{"compound": "tetragonal La-Sc-Ti-Ir compound LaScTiIr2 (100) surface", "space_group": "I-4m2", "system": "8.5 Å thick film", "method": "PBEsol", "vacuum work function [eV]": 3.34}
{"compound": "K2MnCl4Br2", "space_group": "I4/mmm", "system": "(101) surface, 17.0 Å film", "method": "HISS", "electron affinity [eV]": 6.00}
{"compound": "zinc metasilicate ilmenite", "system": "Ru dopant on a Si site (Ru_Si), substitution level 1/8", "method": "MVS", "total magnetization of the cell [Bohr magnetons]": 2.01, "maximum atom-resolved spin moment [Bohr magnetons]": 1.561}
{"compound": "tetragonal Ta-W-Ru compound Ta2W2Ru", "space_group": "I4/mmm", "system": "neutral Ru-site vacancy (V_Ru), vs. pure elements, 25 atoms/cell", "method": "SevenNet-l3i5 (machine-learned potential)", "E_form [eV]": 2.06}
{"compound": "tetragonal Mg-Sc-Pd-Pt compound Mg2Sc2Pd5Pt7", "space_group": "I-42m", "method": "PBEsol", "density of states within about 0.4 eV of the Fermi energy [states/eV per atom]": 0.783, "excess enthalpy over a mechanical mixture of P4/mmm MgScPd6 and P4/mmm MgScPt6 [meV per atom]": -4.457}
{"compound": "trigonal Mg-Pt-In compound Mg6PtIn2", "space_group": "P31m", "system": "Cd dopant on an In site (Cd_In), substitution level 1/12", "method": "mBEEF", "density of states within about 0.4 eV of the Fermi energy [states/eV per atom]": 0.349}
{"compound": "Ti2V3Si4", "space_group": "P21/c", "system": "(010) surface, 6.4 Å film", "method": "PBEsol", "vacuum work function [eV]": 3.89}
{"compound": "BaAg4Sb2", "space_group": "P42/mnm", "system": "(100) surface, 12.7 Å film", "method": "vdW-DF3-opt2", "density of states within about 0.2 eV of the Fermi energy [states/eV per atom]": 0.290}
{"compound": "monoclinic Ti3SiO8", "space_group": "Pm", "system": "neutral O-site vacancy (V_O) (site 4 of 8), 24-atom simulation cell", "method": "PBEsol+SOC", "total magnetization of the cell [Bohr magnetons]": 1.999, "maximum atom-resolved spin moment [Bohr magnetons]": 0.618, "magnitude of the largest atomic orbital magnetic moment [Bohr magnetons]": 0.017}
{"compound": "NaO", "space_group": "P63/mmc", "system": "(11-20) surface, 7.4 Å film", "method": "PBEsol", "ionization potential [eV]": 2.82}
{"compound": "tetragonal Al2TeS", "space_group": "P4/mmm", "method": "PET-OMat-S (machine-learned potential)", "elastic Debye temperature θD [K]": 303.7}
{"compound": "monoclinic Ga-Al compound Ga8Al3", "space_group": "C2/m", "method": "HSE06", "density of states within about 0.4 eV of the Fermi energy [states/eV per atom]": 0.358}
{"compound": "tetragonal barium iridium tin germanide BaIrSnGe (100) surface", "space_group": "P4/nmm", "system": "8.4 Å thick film", "method": "HSE06", "remark": "doubtful", "density of states within about 0.2 eV of the Fermi energy [states/eV per atom]": 0.329}
{"compound": "tetragonal cadmium tin telluride CdSn4Te5", "space_group": "I4", "method": "HSE06", "density of states within about 0.2 eV of the Fermi energy [states/eV per atom]": 0.080}
{"compound": "SnHg3S4", "space_group": "I-42m", "method": "HSE06", "conduction-band effective mass [mₑ]": 0.31}
{"compound": "trigonal hafnium zirconium nitride Hf3ZrN2", "space_group": "P-3m1", "system": "W dopant on a Zr site (W_Zr), substitution level 1/6", "method": "vdW-DF-C09", "remark": "doubtful: it includes the strain energy of another functional's geometry", "energy of substitution [eV]": 1.50}